r²SCAN+rVV10 run on α-cristobalite SiO2(101) with 4.9 single silanols per nm², band of the bend of CH bonded to two C and Hf (mixed with the C-C stretch of CH bonded to two C and Hf; the highest in wavenumber of 5 such; 2 modes per cell) at the reacting site before the step O-Hf(C5H5)(NMe2)2* → O-HfH(C5H5)(NMe2)* + MeN=CH2 (earlier: HfCp(NMe2)3 binds at O-H and loses NMe2 as HNMe2), 1.6 nm² cell (remark: not checked against measurements) finished: out-of-plane IR intensity per cell = 2.7 km/mol
DFT-PBEsol run on otherwise H-covered Si(001)-2×1, band of the antisymmetric C-H stretch of CH3 bonded to Ge (2 modes per cell) at the reacting site after the step SiH3CH3(g) → SiH3* + CH3* (at neighbouring atoms of two dimers in one row (bare Ge and bare Ge)), 2.4 nm² cell (remark: not checked against measurements; the product may have lower forms) finished: out-of-plane IR intensity per cell = 0.1 km/mol